{"compound": "gas-phase protolysis of the niobium complex Nb(N(CH3)2)5 by N2H4 to give Nb(N(CH3)2)4(NH2NH) + HN(CH3)2", "method": "ωB97X-D3(BJ)", "Nb-N distance (new bond in the first product) [Å]": 2.08, "Nb-N Mayer bond order (new bond in the first product)": 1.33, "Hirshfeld charge on the Nb in the first product [e]": 0.83, "H-N distance (new bond in the second product) [Å]": 1.01, "H-N Mayer bond order (new bond in the second product)": 0.98}